First-principles data

crystal & space group & case & functional & remark & result \\
\hline
WRh3 & P63/mmc & - & AM05 & - & calculated E_gap 0.00 eV \\
LaTlSSe & No. 187 & - & PBEsol & - & hole effective mass (harmonic mean over directions) 0.382 m_0; Hill shear modulus 19.50 GPa; Young's modulus (Voigt–Reuss–Hill average) 50.79 GPa; single-crystal elastic constant C11 69.95 GPa; single-crystal elastic constant C12 31.32 GPa \\
chalcopyrite copper aluminum sulfide & - & (110) in-plane biaxial strain of +3% & LDA & - & energy relative to the unstrained structure 16.44 meV/atom; avg. in-plane stress (+ = tension) 4.893 GPa \\
alpha-quartz silicon dioxide & - & +1.5% [0001] uniaxial strain, lateral dimensions fixed & Tersoff (force field) & - & energy relative to the unstrained structure 0.973 meV/atom; uniaxial stress (tension positive) 1.539 GPa \\
Li3Sc3Ag3Al2Ga & No. 44 & (001) in-plane biaxial strain of +0.5% & r²SCAN+D3(BJ)-ATM & - & energy relative to the unstrained structure 0.302 meV/atom; avg. in-plane stress (+ = tension) 0.586 GPa \\
zircon scandium vanadate & - & - & HSE06+BSE & - & binding energy of the first direct exciton 0.548 eV; refractive index at 589 nm including excitonic effects 2.317 \\
CaCo2Ge2 & No. 139 & - & PBEsol+DMFT & - & maximum dynamically screened moment of a d shell in the paramagnetic state 0.107 μ_B; largest instantaneous d-shell magnetic moment 1.387 μ_B; ratio of the quasiparticle effective mass to the band mass 1.280 \\
Ti2Pt & No. 139 & - & HISS+SOC & without LO-TO splitting & highest optical phonon frequency at Γ 355 cm-1 \\
CaMg2CdO4 & No. 65 & (001) in-plane biaxial strain of +1.5% & r2SCAN & - & ⟨ε∞⟩ 3.720; polarization-averaged long-wavelength refractive index 1.929 \\
cesium magnesium tribromide & No. 194 & lattice fixed to that of CsMgI3 & HSE06 & - & calculated minimum direct band gap 4.818 eV \\
Nb2Ni4Al3Ge3 & No. 139 & at p = 10 GPa & MACE-MPA-0 (machine-learned potential) & - & V/N 13.0 A^3/atom \\
W2CoPt & No. 25 & - & HSE06 & - & DOS near EF (about ±0.2 eV) 0.406 states/eV per atom; average vF 6.231 10⁵ m/s \\